When Zr2NbTiSi4 (space group Pm) is calculated with GGA-PBEsol (remark: without LO-TO splitting), the maximum zone-center phonon frequency (no LO-TO splitting) is 430 cm⁻¹.